DFT results

## BaSr3O8 (space group Pmm2)
DD-r²SCANH results
calculated electronic band gap: 6.0 eV

## Li2TlAsI6 (space group R-3)
hybrid DFT (HSE06) results
calculated electronic band gap: 2.6 eV

## MoSn2S2Se4 (space group P3m1)
hybrid DFT (HSE06) results
calculated electronic band gap: 0.0 eV

## CaLiGa3 (space group I-4m2), -1.5% [100] uniaxial strain
hybrid DFT (HSE06) results
calculated electronic band gap: 0.0 eV

## zinc oxide (space group P3m1), +2.4% axial strain along [11-20] at fixed cross-section
DFT (LDA) results
calculated electronic band gap: 0.8 eV
lab value: unstrained ZnO (phase not stated): band gap = 3.37 eV (bulk literature value)

## PbCdSn2Se4 (space group Imma)
AM05 results
calculated electronic band gap: 0.0 eV

## BiSb3S3 (space group R-3m), biaxially strained by -2% in the (0001) plane
HSE06+D3(BJ) results
calculated electronic band gap: 0.0 eV

## ZnCoTe2 (space group P-4m2)
PBEsol+DMFT results
calculated electronic band gap: 1.5 eV

## Pb4CdSeTe4 (space group I4/mmm)
hybrid DFT (HSE06) results
calculated electronic band gap: 0.9 eV

## HfRh6Sn (space group P4/mmm)
DFT-PBEsol results
calculated electronic band gap: 0.0 eV

## IrBiSe (space group P213), +1.6% uniaxial strain along [111]
hybrid DFT (HSE06) results
calculated electronic band gap: 1.1 eV

## TiVInC (space group P63mc)
PBEsol+SOC results
calculated electronic band gap: 0.0 eV

## C12H4I4O2S4 (space group P-1), under 2 GPa
rVV10 results
calculated electronic band gap: 0.0 eV

## YBiIn2O6 (space group P-6m2)
MGGAC results
calculated electronic band gap: 1.5 eV

## La2AgAuSn4 (space group Amm2)
DFT (LDA) results
calculated electronic band gap: 0.0 eV

## Al5B2P5As2 (space group Imm2)
BLYP results
calculated electronic band gap: 0.8 eV